| crystal | symmetry | system | method | remark | specific surface energy [J m-2] |
|---|---|---|---|---|---|
| hexagonal Sr2LaAg6 intermetallic | P6/mmm, #191 | (10-10) surface plane, 7.1 Å slab | DFT (PBEsol) | - | 0.8 |
| Pb4SSe2Te | C2/m | (001) surface, 7.1 Å film | DFT (PBEsol) | doubtful: the cell's symmetry or starting geometry may have kept it from a lower structure | 0.6 |